At the PBEsol level, the band of the Si-O stretch of O bonded to Al and Si (mixed with the bend of OH bonded to Al and Si; one mode per cell) at the reacting site after the step O-SiMe3* + AlMe2(OiPr) → O-AlMe(OiPr)* + SiMe4 (earlier: SiMe3(NMe2) binds at O-H and loses NMe2 as HNMe2) on (101)-oriented alpha-cristobalite SiO₂ with 4.9 Q3 Si-OH surface sites per nm² (1.6 nm² surface cell) (remark: not checked against measurements; the product may have lower forms) shows an infrared intensity per cell for polarization perpendicular to the surface of 73 km/mol.
According to r²SCAN+rVV10, the band of the antisymmetric Ge-H stretch of GeH3 bonded to Ge (mixed with the antisymmetric Ge-H stretch of GeH3 bonded to Si; 2 modes per cell) at the reacting site after the step Ge2H6(g) → GeH3* + GeH3* (at the two atoms of one dimer (bare Si and bare Ge)) on otherwise H-terminated Si(001)-2×1 (2.4 nm² surface cell) (remark: not checked against measurements; the product may have lower forms) has an infrared intensity per cell for polarization perpendicular to the surface of 19 km/mol.